Computed values

| formula | space group | functional | E_f [eV/atom] | experiment |
|---|---|---|---|---|
| PtZnAl | F-43m | DFT-r2SCAN | -0.68 | - |
| trigonal RbNaSn2P2 | P-3m1 | rev-vdW-DF2 | -0.33 | - |
| hexagonal BaMg5 | P6/mmm | DFT-r2SCAN | -0.07 | - |
| ReSi7 | P-43m | DFT-r2SCAN | 0.37 | - |
| alpha-SnSe | Pnma | optB86b-vdW | -0.47 | formation enthalpy = -86.4 kJ/mol |
| orthorhombic NaB3O5 | Pnma | r2SCAN+rVV10 | -2.51 | Na2B6O10 (phase not stated): formation enthalpy = -1101.4 kcal/mol (298 K) |
| rhombohedral ThGe2O6 | R32 | DFT-PBEsol | -2.24 | - |
| orthorhombic CsLiPbGeO4 | Cmc21 | DFT-r2SCAN | -1.79 | - |